DFT results

| Crystal | System | Functional | Shortest nonbonded distance from Si of the adsorbed species to O of the substrate surface [Å] | Largest Si-H bond length change upon adsorption [Å] |
|---|---|---|---|---|
| SiH$_{4}$ adsorbed on an α-cristobalite SiO$_{2}$(101) slab carrying 4.9 OCH$_{3}$ per nm² | not dissociated, surface concentration 0.61E14 cm-2 | r²SCAN+rVV10 | 3.23 | 0.007 |